Simulation summary

Ba2SrCaAu (space group P4/mmm) by r2SCAN => interband ε2 (0.5 eV) 50, interband ε2 (0.75 eV) 33, interband ε2 (1 eV) 27, interband ε2 (1.25 eV) 23, interband ε2 (1.5 eV) 14, interband ε2 (2 eV) 5.2
YPd3Al2 (space group P6/mmm) by r2SCAN => interband ε2 (0.5 eV) 41, interband ε2 (0.75 eV) 34, interband ε2 (1 eV) 28, interband ε2 (1.25 eV) 20, interband ε2 (1.5 eV) 15, interband ε2 (2 eV) 10